The etch step (*O)SiF3 + NF3(g) → *ONF2 + SiF4(g) (NF3 breaking the last Si-O back bond; once the site has reacted with 1 HF) on a-SiO2 with 4.1 F atoms/nm² (at the Si atom initially coordinated to three F at 1.56, 1.57 and 1.57 Å and one O at 1.61 Å, breaking the 1.61 Å bond, 1.45 nm² supercell) was studied in HSE06-D3(BJ)//r2SCAN+rVV10 with a ωB97M-V cluster correction (remark: not checked against measurements; a better way to the gas may need less; one patch of a glass that a learned potential made; one site of one small amorphous model; the surface is metastable, as it has a lower form), where its desorption energy of the gas-phase product equals 0.31 eV.
The etch step (*Ge)(*GeH)GeF2 + HF(g) + HF(g) → (*Ge)GeF3 + *GeH2 + HF(g) (HF breaking the Ge-Ge chain bond, with a second HF as the proton's relay; once the site has reacted with 1 HF) on Ge(110), with one H on each top Ge atom (1.36 nm² cell) was studied in HSE06-D3(BJ)//r2SCAN+rVV10 with a ωB97M-V cluster correction (remark: not checked against measurements; a better way to the gas may need less), where its desorption energy of the gas-phase product equals 0.35 eV.
The etch step (*N)2(*NH)SiF + HF(g) + HF(g) → (*N)(*NH)SiF2 + *NH + HF(g) (HF breaking the Si-N back bond (to *N), with a second HF as the proton's relay) on β-Si3N4(0001) with 6.0 F and 6.0 NH per nm² (1.50 nm² cell) was studied in rev-vdW-DF2//r2SCAN+rVV10 (remark: not checked against measurements; a better way to the gas may need less; the product has a lower form), where its desorption energy of the gas-phase product equals 0.28 eV.